Simulation summary

amorphous mixed oxide of indium, gallium and zinc in the atomic proportions 10:1:1, O atom (of a hydroxyl; neighbours In at 2.10 Å (which has 6 O), In at 2.20 Å (6 O), In at 2.27 Å (6 O); H at 1.037 Å; 1.04 Å from the defect) at interstitial H (charge +1; as a hydroxyl; nearest metals In at 2.5 Å, In at 2.6 Å, In at 2.8 Å, In at 2.9 Å and In at 2.9 Å) by HSE06 on r2SCAN geometries (remark: such values missed their lab check; a learned potential made the glass; the structure isn't a minimum in HSE06; includes a lasting rearrangement of the glass) -> ¹⁷O quadrupole coupling C_Q (eQV_zz/h) 4.18 MHz, electric-field-gradient (EFG) asymmetry η 0.32
the gas-phase dissociative electron attachment e⁻ + SbH2F → SbHF + H⁻ by B2GP-PLYP-D3(BJ)//ωB97X-D3(BJ) (remark: not checked against measurements) -> thermodynamic threshold (T = 0 K) 2.14 eV
diamond cubic elemental silicon (Fd-3m), ruthenium substitutional, neutral defects, 1 × 10²⁰ cm⁻³, 300 K, RTA by HSE06 (partly with r2SCAN force constants) + T-matrix and Boltzmann transport (remark: the same calculation in r2SCAN missed its lab check; from a small supercell, whose images affect the defect strongly) -> phonon frequency at 50% cumulative lattice thermal conductivity 1.5 THz, phonon mean free path (MFP) at which cumulative κ reaches 50% of the total 1400 nm
AlN(0001), with NH2 on three in four of the top Al atoms and NH3 on the rest, reaction N-H* + MoO2Br2 → N-MoOBr2(OH)*, 1.00 nm² cell, gas at 10 Pa by transition-state theory on rev-vdW-DF2//r2SCAN+rVV10 (remark: this method missed its lab check on sticking probabilities; a lower path may exist; a proton moves first, over the path's highest saddle; includes a surface proton's move; other bonds change too; the polar slab has an unscreened field; the product can fall back, so it assumes a further step that takes 1 s; with estimated vibrations) -> log10 of the net turnover frequency in s⁻¹ at 150 °C, neglecting competing reactions -5.4, log10 of the net turnover frequency in s⁻¹ at 250 °C, neglecting competing reactions -7.1, log10 of the net turnover frequency in s⁻¹ at 350 °C, neglecting competing reactions -8.3, log10 of the net turnover frequency in s⁻¹ at 450 °C, neglecting competing reactions -9.2